Computed values

Formula	Space group	System	Functional	Remark	Result
InLiSi2O6 pyroxene	-	(001)-oriented surface, slab thickness = 5.1 Å	vdW-DF	doubtful: it includes the strain energy of another functional's geometry	surface energy σ 1.3 J m-2
GaAu2Y3Mg3	No. 189	-	HSE06	doubtful	density of states within about 0.2 eV of the Fermi energy 0.509 states/eV per atom
TaPt2	I4/mmm	(001) surface, 16.8 Å film	LDA	-	surface energy σ 2.7 J m-2
TiCuSn4	P4/mcc	-	PBEsol	-	calculated band gap 0.0 eV
Cu2Ga4P2Se3S	C2	-	PBEsol	doubtful: the gap is so narrow that the bands may be inverted	direction-averaged hole mass mh (harmonic mean) 0.139 m_0
LiYI4	P2/m	-	HSE06+D3	-	mean interlayer distance 7.158 Å
AlRhRuTi	No. 216	-	mBEEF	-	density of states within about 0.4 eV of the Fermi energy 0.101 states/eV per atom
Ti2Te	No. 139	-	HSE06	-	calculated band gap 0.0 eV